Calculated properties

HSE06 predicts that KNa3Al4Se6 (space group C2/m) has a calculated least direct gap of 2.81 eV and a calculated band gap with spin-orbit coupling of 2.64 eV.
r²SCAN gives Sr2Ni3Sb4 (space group P-4m2) a states at Fermi level with spin-orbit coupling of 0.47 per eV per atom.
r2SCAN+U gives SrYCoO4 (space group Aem2) a nearest neighbours (Co–O) of 1.88 Å, a nearest neighbours (Y–O) of 2.26 Å and a nearest neighbours (Sr–O) of 2.36 Å.
r²SCAN predicts that SrZn2InGe (space group I4mm) has a reflectance (450 nm) of 59 %, a reflectance (550 nm) of 53 %, a reflectance (633 nm) of 49 % and a reflectance (650 nm) of 50 %.
r²SCAN gives Y6Cu2Al (space group Immm) an interband ε2 (0.5 eV) of 71, an interband ε2 (0.75 eV) of 48, an interband ε2 (1 eV) of 35, an interband ε2 (1.25 eV) of 31, an interband ε2 (1.5 eV) of 26 and an interband ε2 (2 eV) of 15.
r2SCAN+rVV10 predicts that Rb3Pa3TiS8 (space group R-3m) has an energy above hull of 78 meV/atom, a cohesive energy of 5.23 eV/atom, a density of 4.95 g/cm³ and a formation energy with spin-orbit coupling of -1.727 eV/atom.
r²SCAN predicts that Ti3NiIr2In2Al (space group Amm2) has a quadrupole coupling size (In) of 162 MHz, a highest NQR line (In) of 26.9 MHz, a field gradient Vzz (Al) of 1.30 ×10²¹ V/m², a field gradient's asymmetry (Al) of 0.41, a quadrupole coupling size (Al) of 4.62 MHz and a highest NQR line (Al) of 1.34 MHz.
r²SCAN gives ZrTaAs (space group I4/mmm) a permittivity at 633 nm (ε1) of 4.7 and a permittivity at 633 nm (ε2) of 22.
r²SCAN predicts that MnRhAs (space group P-62m) has a states at the Fermi level of 0.54 per eV per atom.
r2SCAN+rVV10 gives MgAs2Se4 (space group R-3m) an electron density of states mass of 0.28 m_e, an effective density of conduction states at 300 K of 3.6e+18 per cm³, a distance to the next conduction band of 0.60 eV, a hole mass of 1.4 m_e, a hole density of states mass of 3.8 m_e and an effective density of valence states at 300 K of 1.9e+20 per cm³.
r2SCAN+rVV10 predicts that Cs3SbSe4 (space group Pnma) has a hole mass (along a) of 6.5 m_e, a hole mass (along b) of 7.2 m_e and a hole mass (along c) of 15 m_e.
r2SCAN+rVV10 predicts that Ba12RhAu5 (space group C2/m) has a field gradient Vzz (Rh) of -0.45 ×10²¹ V/m² and a field gradient's asymmetry (Rh) of 0.04.
r²SCAN predicts that Li2CdSnS4 (space group Pmn21) has an elastic constant (C11) of 76.2 GPa, an elastic constant (C12) of 29.5 GPa, an elastic constant (C13) of 25.3 GPa, an elastic constant (C22) of 54.6 GPa, an elastic constant (C23) of 23.5 GPa and an elastic constant (C33) of 71.3 GPa.
r²SCAN predicts that BaEuAu2 (space group Pmn21) has a states at Fermi level with spin-orbit coupling of 0.81 per eV per atom.
r²SCAN predicts that NbO-type molybdenum mononitride has a mean Bader charge (Mo) of 1.37 e and a mean Bader charge (N) of -1.37 e.
r²SCAN gives Sc3InSe (space group P21/m) a states at the Fermi level of 0.59 per eV per atom.
r²SCAN gives Mg2PdF8 (space group C2/m) a shear modulus of 31.9 GPa, a Young's modulus of 84.3 GPa, a Poisson ratio of 0.32, a density of 4.01 g/cm³, a hydrostatic bulk modulus of 78.1 GPa and a universal anisotropy index of 1.4.
r²SCAN predicts that LaNi2Sb2 (space group P4/nmm) has a density of 8.20 g/cm³.
r2SCAN+rVV10 predicts that Ba4InI2Br (space group P2/m) has an interband ε2 (0.5 eV) of 25, an interband ε2 (0.75 eV) of 16, an interband ε2 (1 eV) of 12, an interband ε2 (1.25 eV) of 9.0, an interband ε2 (1.5 eV) of 6.3 and an interband ε2 (2 eV) of 4.6.
r2SCAN+rVV10 predicts that Na3ScPa2Te6 (space group C2/m) has a sizes of spin moments (with spin-orbit coupling, Sc) of 0.28 μB and a sizes of spin moments (with spin-orbit coupling, Pa) of 1.26 μB.
r2SCAN shifted to the HSE06 gap predicts that Ag3MoO3F3 (space group R3) has an onset of direct absorption at 1 per μm of 3.71 eV, a calculated onset above band gap of 0.39 eV, an onset of direct absorption at 10 per μm of 3.93 eV, a direct absorption at 589 nm of 0.00 per μm and an efficiency of an ideal solar cell 0.5 μm thick by direct absorption of 0.5 %.
HSE06 predicts that Na3U2TiN6 (space group C2/m) has a sizes of the largest moments within atomic spheres (U) of 0.87 μB.
r²SCAN predicts that MgHfPdIn (space group F-43m) has a states at the Fermi level per eV per atom of its element (Hf 5d) of 0.70, a states at the Fermi level per eV per atom of its element (Pd 4d) of 0.23, a states at the Fermi level per eV per atom of its element (In 5s) of 0.028 and a states at the Fermi level per eV per atom of its element (In 5p) of 0.30.
r2SCAN+rVV10 predicts that KPbPS4 (space group Pnma) has a shear modulus of 6.8 GPa, a Young's modulus of 18.5 GPa, a Poisson ratio of 0.37, a density of 3.77 g/cm³, a hydrostatic bulk modulus of 23.3 GPa and a universal anisotropy index of 5.5. As measured, KPbPS4 (orthorhombic) has a density of 3.665 g/cm³ (single crystal, calculated from lattice parameters, X-ray).